orthorhombic La$_{2}$AuSi (space group Amm2) by r2SCAN+SOC => density of states within about 0.2 eV of the Fermi level 0.764 states/eV per atom, mean Fermi velocity 2.647 10⁵ m/s
orthorhombic Sc$_{2}$PdCuAl$_{4}$ (space group Amm2), lattice fixed to that of Y$_{2}$PdCuAl$_{4}$ by optB86b-vdW => density of states within about 0.2 eV of the Fermi level 0.369 states/eV per atom
rhombohedral LaYS$_{2}$ (space group R-3m) by DFT (PBEsol) => density of states within about 0.2 eV of the Fermi level 0.500 states/eV per atom, mean Fermi velocity 6.492 10⁵ m/s, Drude plasma energy (mean over directions) 5.874 eV, Drude plasma energy (in the basal plane) 5.744 eV, Drude plasma energy (along c) 6.127 eV, resistivity times mean free path, ρλ (mean over directions) 11.61 10⁻¹⁶ Ω m²
tetragonal TiRh$_{2}$Ga (space group I4/mmm) by mBEEF => density of states within about 0.2 eV of the Fermi level 0.275 states/eV per atom, mean Fermi velocity 6.248 10⁵ m/s
orthorhombic Ag$_{3}$Sb (space group Pmmn), biaxially strained by +2.25% in the (010) plane by DFT (PBEsol) => density of states within about 0.2 eV of the Fermi level 0.231 states/eV per atom, energy relative to the unstrained cell 7.353 meV/atom, mean in-plane stress, positive in tension 2.802 GPa
orthorhombic NbWRhCu (space group Pmm2) by BEEF-vdW => density of states within about 0.2 eV of the Fermi level 0.685 states/eV per atom, mean Fermi velocity 4.063 10⁵ m/s
NbTaMo4 (space group P3m1) by DFT (PBEsol) => density of states within about 0.2 eV of the Fermi level 0.487 states/eV per atom, shear modulus (Hill average) 103.1 GPa, Young's modulus (Hill average) 272.2 GPa, elastic constant C11 382.7 GPa, elastic constant C12 179.5 GPa, elastic constant C13 193.4 GPa
Nb2CuAl (space group I4/mmm) by LDA (VWN) => density of states within about 0.2 eV of the Fermi level 0.559 states/eV per atom, mean Fermi velocity 4.642 10⁵ m/s
tetragonal PtRhB$_{2}$ (space group I-4m2), under an applied pressure of 3 GPa by hybrid DFT (HSE06) => density of states within about 0.2 eV of the Fermi level 0.329 states/eV per atom, mean Fermi velocity 6.698 10⁵ m/s
hexagonal Sc$_{2}$ZrAl$_{6}$ (space group P6/mmm) by hybrid DFT (HSE06) => density of states within about 0.2 eV of the Fermi level 0.279 states/eV per atom
orthorhombic VMnIrNi (space group Pmmm), +1% uniaxial deformation along [100] by PBEsol+SOC (remark: doubtful) => density of states within about 0.2 eV of the Fermi level 0.968 states/eV per atom, largest spin moment on one atom 2.506 μB, largest orbital moment on one atom, in size 0.032 μB
tetragonal CaAu$_{2}$P$_{4}$ (space group I4/mmm) by vdW-DF3-opt1 => density of states within about 0.2 eV of the Fermi level 0.349 states/eV per atom
SrAuZnGa (space group R3m) by hybrid DFT (HSE06) => density of states within about 0.2 eV of the Fermi level 0.424 states/eV per atom, mean Fermi velocity 5.993 10⁵ m/s, shear modulus (Hill average) 23.25 GPa, Young's modulus (Hill average) 60.55 GPa, elastic constant C11 113.0 GPa, elastic constant C12 48.71 GPa
orthorhombic HfSeH$_{2}$ (space group Pmn2$_{1}$), -2% uniaxial deformation along [100] by DFT (PBEsol) => density of states within about 0.2 eV of the Fermi level 0.012 states/eV per atom, energy relative to the unstrained cell 3.291 meV/atom, uniaxial stress, positive in tension -4.622 GPa
L10 NiPd by LDA (VWN) => density of states within about 0.2 eV of the Fermi level 1.730 states/eV per atom, mean Fermi velocity 2.691 10⁵ m/s, spin polarisation near the Fermi level -72.41 %, largest spin moment on one atom 0.754 μB
PtTe (space group R3m) by DFT (PBEsol) => density of states within about 0.2 eV of the Fermi level 0.463 states/eV per atom